Calculated properties

DFT-r2SCAN run on Ti2NbMn3 (P4/mmm), -2.25% uniaxial strain along [001] finished: mean transverse strain = 0.551 %
DFT-PBEsol run on MnSn2 (I4/mcm), +1.6% uniaxial strain along [001] finished: mean transverse strain = -0.335 %
DFT-r2SCAN run on Nb3MoRu2 (P4/mmm), +1.5% uniaxial strain along [001] finished: mean transverse strain = -0.439 %
DFT-r2SCAN run on Au3Mg (I4/mmm), +1% uniaxial strain along [001] finished: mean transverse strain = -0.447 %
DFT-PBEsol run on Na2ScInCl6 (R3), +1.5% uniaxial strain along [1-100] finished: mean transverse strain = -0.619 %
DFT-HSE06 run on HgTe (P3221), -1.2% uniaxial strain along [0001] finished: mean transverse strain = 0.313 %
DFT-r2SCAN run on ordered Mg0.2Hg0.8S (P3m1), -2% uniaxial strain along [1-100] finished: mean transverse strain = 0.736 %
DFT-HSE06 run on β-MoSi2 (P6222), +1.5% uniaxial strain along [0001] finished: mean transverse strain = -0.378 %
DFT-r2SCAN run on NaAgCdSeS (P3m1), +1.5% uniaxial strain along [1-100] finished: mean transverse strain = -0.493 %
DFT-PBEsol run on BaAlGeH (P3m1), +1.5% uniaxial strain along [0001] finished: mean transverse strain = -0.236 %
DFT-PBEsol run on LaLuSc2Se6 (P3m1), -1.5% uniaxial strain along [1-100] finished: mean transverse strain = 0.876 %
DFT-r2SCAN run on CdPb4S4Se (R3m), +1.5% uniaxial strain along [11-20] finished: mean transverse strain = -0.499 %
r2SCAN+rVV10 run on NbW3Se5Te3 (P3m1), +1.5% uniaxial strain along [0001] finished: mean transverse strain = -0.073 %
DFT-r2SCAN run on Pd2BiTe (P-6m2), +2.4% uniaxial strain along [1-100] finished: mean transverse strain = -0.948 %
r2SCAN+D3(BJ) run on ordered InAl0.5Ga0.5Se3 (R3m), +1.5% uniaxial strain along [11-20] finished: mean transverse strain = -0.435 %
DFT-PBEsol run on Sc2CrNi9 (P4/mmm), +0.5% uniaxial strain along [001] finished: mean transverse strain = -0.169 %
DFT-PBEsol run on ScHf2Fe9 (R-3m), -1.5% uniaxial strain along [0001] finished: mean transverse strain = 0.429 %
DFT-HSE06 run on 6H-ZnS (P63mc), +1.5% uniaxial strain along [11-20] finished: mean transverse strain = -0.444 %
DFT-r2SCAN run on PtNi2In4 (R-3m), +1.5% uniaxial strain along [0001] finished: mean transverse strain = -0.665 %
DFT-r2SCAN run on β-Cr2N (P-31m), +1% uniaxial strain along [1-100] finished: mean transverse strain = -0.313 %
rVV10 run on C4H5NO4Se (P-1), +1.6% uniaxial strain along [010] (remark: doubtful: a label or description may not fit the structure that was computed) finished: mean transverse strain = -0.658 %
DFT-r2SCAN run on BaZnPb2 (I4/mmm), +1% uniaxial strain along [110] finished: mean transverse strain = -0.306 %
DFT-r2SCAN run on In3AsSb2 (P-3m1), -1.6% uniaxial strain along [0001] finished: mean transverse strain = 0.589 %
DFT-r2SCAN run on hexagonal WC (P-6m2), +1.5% uniaxial strain along [11-20] finished: mean transverse strain = -0.339 %